Calculated properties

Task: estimate the BEEF-vdW on rev-vdW-DF2 geometries result for an ordered monolayer of the phosphonic acid C12H11O3P (R-PO(OH)2 → RPO3H* + ½ H2, R = biphenyl-4-yl) on clean RuAl(110) surface (remark: not checked against measurements; r2SCAN+rVV10's magnetism here may be an artefact; a small difference, which magnifies errors).
Answer: differential reaction energy per molecule from 3.19 to 3.99 molecules/nm² (negative = favorable) -1.8 eV

Task: estimate the optB88-vdW on rev-vdW-DF2 geometries result for an ordered monolayer of the carboxylic acid C12H24O3 (R-COOH → RCOO* + H*, R = 11-hydroxyundecyl, H* on a surface anion) on bare (-111) surface of the monoclinic polymorph of ZrO2 (remark: not checked against measurements; a small difference, which magnifies errors).
Answer: differential reaction energy per molecule from 2.25 to 4.51 molecules/nm² (negative = favorable) -3.2 eV

Task: estimate the optB88-vdW on rev-vdW-DF2 geometries result for an ordered monolayer of the phosphonic acid C12H24F3O3P (R-PO(OH)2 → RPO3H* + ½ H2, R = 12,12,12-trifluorododecyl) on clean nickel (111) surface (remark: not checked against measurements; a small difference, which magnifies errors).
Answer: differential reaction energy per molecule from 3.21 to 3.85 molecules/nm² (negative = favorable) -2.4 eV and differential reaction energy per molecule from 3.85 to 4.81 molecules/nm² (negative = favorable) -3.0 eV

Task: estimate the BEEF-vdW on rev-vdW-DF2 geometries result for an ordered monolayer of the phosphonic acid C12H27O3P (R-PO(OH)2 → RPO3H* + ½ H2, R = dodecyl) on clean ZrN(100) surface (remark: not checked against measurements; a small difference, which magnifies errors).
Answer: differential reaction energy per molecule from 3.18 to 3.82 molecules/nm² (negative = favorable) -4.0 eV and differential reaction energy per molecule from 3.82 to 4.77 molecules/nm² (negative = favorable) -4.4 eV

Q: What does BEEF-vdW on rev-vdW-DF2 geometries give for an ordered monolayer of the alcohol C12H26O (R-OH → RO* + H*, R = dodecyl, H* on a surface anion) on adsorbate-free β-phase Ga2O3(010) (remark: not checked against measurements; the uncoated surface has a lower, rebuilt form; a small difference, which magnifies errors; at one density or more, includes a rearrangement of the surface)?
A: The differential reaction energy per molecule from 1.46 to 2.91 molecules/nm² (negative = favorable) is -1.7 eV.

Q: What does rev-vdW-DF2 give for an ordered monolayer of the thiol C12H10S (R-SH → RS* + H*, R = biphenyl-4-yl, H* on a surface anion) on uncovered (110) surface of SnO2 with the rutile structure (remark: not checked against measurements; sensitive to the slab's thickness; a small difference, which magnifies errors)?
A: The differential reaction energy per molecule from 2.33 to 3.11 molecules/nm² (negative = favorable) is -1.5 eV and the differential reaction energy per molecule from 3.11 to 4.66 molecules/nm² (negative = favorable) is -1.1 eV.

Q: What does BEEF-vdW on rev-vdW-DF2 geometries give for an ordered monolayer of the thiol C6H6S (R-SH → RS* + ½ H2, R = phenyl) on clean rhodium (111) surface (remark: not checked against measurements; a small difference, which magnifies errors; at one density or more, a ring has leant over, and binds through its carbons)?
A: The differential reaction energy per molecule from 3.22 to 4.02 molecules/nm² (negative = favorable) is -1.3 eV and the differential reaction energy per molecule from 4.02 to 4.60 molecules/nm² (negative = favorable) is -2.5 eV.

Task: estimate the r2SCAN+rVV10 on rev-vdW-DF2 geometries result for an ordered monolayer of the phosphonic acid C12H24F3O3P (R-PO(OH)2 → RPO3H* + H*, R = 12,12,12-trifluorododecyl, H* on a surface anion) on uncovered (110) surface of TiO2 with the rutile structure (remark: not checked against measurements; sensitive to the slab's thickness; a small difference, which magnifies errors; at one density or more, protons moved, so the layer isn't quite the equation's product).
Answer: differential reaction energy per molecule from 2.61 to 3.49 molecules/nm² (negative = favorable) -2.8 eV